DFT results

Formula; Space group; Case; Theory; Remark; Result
BaPtPdAl2; Cmme; Rb substituting for Ba, 1 in 6; HSE06; doubtful: it includes the strain energy of another functional's geometry; substitution energy E_sub 1.98 eV
AuAgIn; I4mm; Mg substituting for In, 11.1% Mg; PBEsol; doubtful: the cells may differ in a second way, such as a distortion that only some of them made, so their differences needn't come from the stated change; mean distance between the dopant and its 12 nearest neighbours 2.987 Å
Co2CuAl3; P4/mmm; -; LDA; -; D(E) averaged from about 0.2 eV below to about 0.2 eV above E_F 0.405 states/eV per atom
K2PbSnAs2; P3m1; -; BLYP; -; "modulus of rigidity (Hill average) 11.19 GPa; Young's modulus (Voigt–Reuss–Hill average) 27.84 GPa; C11 40.04 GPa; C12 10.64 GPa; C13 10.06 GPa"
RaMoF6; R-3m; O substituting for F, 1 in 18; HSE06; doubtful: the cells may differ in a second way, such as a distortion that only some of them made, so their differences needn't come from the stated change; "calculated largest energy gap near the Fermi level 3.320 eV; calculated occupied-unoccupied gap 2.263 eV"
CdHgZnSe3; Cm; -; SCAN+rVV10; -; hole eff. mass (directional harmonic avg.) 0.116 m_e
BaPtZn; P63/mmc; neutral Pt vacancy, 24-atom cell, from the pure elements; r2SCAN+SOC; -; formation enthalpy 1.88 eV
CoNi5S8; I-4m2; neutral S vacancy (V_S) (next to 4 Ni), 28-site supercell; LDA; -; D(E) averaged from about 0.4 eV below to about 0.4 eV above E_F 0.577 states/eV per atom
Rb3PtH5; P4/mbm; -; PBEsol; -; "calculated largest energy gap near the Fermi level 2.456 eV; calculated occupied-unoccupied gap 2.456 eV"
MoP; I41md; (110) surface, 5.6 Å film; PBEsol; -; D(E) averaged from about 0.2 eV below to about 0.2 eV above E_F 1.067 states/eV per atom
Pd2CuAl; I4/mmm; (100)-oriented surface, 8.0 Å thick film; MS0; doubtful: it includes the strain energy of another functional's geometry; γ_surf 1.82 J m⁻²
Ba2Ag2SeTeF2; P4mm; Bi incorporated on the Se sublattice (Bi_Se), substituted fraction x = 1/4; r2SCAN; -; substitution energy E_sub 2.43 eV
Co4P4Te3Se; Pc; -; SevenNet-0 (machine-learned potential); -; "shear sound speed (polycrystalline) 2.215 km s⁻¹; Θ_D (elastic) 292.9 K"
IrCoGa2; P4/mmm; (110)-oriented surface, 8.3 Å thick film; r2SCAN+rVV10; -; electron work function 4.94 eV
LaAg3Al2; P6/mmm; In incorporated on the Al sublattice (In_Al), substituted fraction x = 1/12; mBEEF; -; D(E) averaged from about 0.4 eV below to about 0.4 eV above E_F 0.526 states/eV per atom
Li2MgSnSe4; Pc; -; SevenNet-0 (machine-learned potential); -; ΔE_f -0.95 eV/atom